Computed values

Σ37 (610)[001] symmetric tilt grain boundary in fcc Ir | r²SCAN (remark: not checked against measurements) | work of separation into two free surfaces 4.65 J/m2
Σ21 (111) twist grain boundary in diamond-cubic C | r²SCAN (remark: not checked against measurements; the cut leaves faces that lie above the crystal's plain ones) | work of separation into two free surfaces 7.02 J/m2
Σ41 (338)[1-10] symmetric tilt grain boundary in bcc W | r²SCAN (remark: not checked against measurements) | work of separation into two free surfaces 5.44 J/m2
Σ15 (5-12)[11-2] symmetric tilt grain boundary in fcc Al | RPBE (remark: not checked against measurements) | work of separation into two free surfaces 1.35 J/m2
Σ25 (710)[001] symmetric tilt grain boundary in β-Sn | GGA-PBEsol (remark: not checked against measurements; a lower structure may exist; the cut leaves faces that lie above the crystal's plain ones; may depend on the cell's size; the boundary is a wide layer) | work of separation into two free surfaces 0.92 J/m2
the Σ17 (334)[1-10] symmetric tilt grain boundary in CsCl-type RuAl | GGA-PBEsol (remark: not checked against measurements) | work of separation into two free surfaces 4.36 J/m2
Σ27 (552)[1-10] symmetric tilt grain boundary in fcc Rh | GGA-PBEsol (remark: not checked against measurements) | work of separation into two free surfaces 4.12 J/m2
interlayer of chlorine (8.1 atoms/nm²) sandwiched between two (111) surfaces of L1_2-ordered Al3Sc, listed from the bottom up, close-packed rows parallel, the two leads twinned | r²SCAN (remark: this method missed its lab check; an idealized interface; the parted faces rebuild; a lower structure may exist) | work of separation W_sep at the weakest plane 0.26 J/m2
(31-42)-twin boundary in WC-prototype TaN | r²SCAN (remark: not checked against measurements; a lower structure may exist; may not be converged; the cut leaves faces that lie above the crystal's plain ones) | work of separation into two free surfaces 3.81 J/m2
Σ17 (410)/[001] symmetric tilt GB in a bcc Ta bicrystal | GGA-PBEsol (remark: not checked against measurements) | work of separation into two free surfaces 4.24 J/m2
Σ11 (113)[1-10] symmetric tilt grain boundary in diamond-cubic Ge | HSE (remark: not checked against measurements) | work of separation into two free surfaces 2.04 J/m2
the Σ3 (44-5)/(-2-27)[1-10] asymmetric tilt grain boundary in fcc Cu | RPBE (remark: not checked against measurements) | work of separation into two free surfaces 2.00 J/m2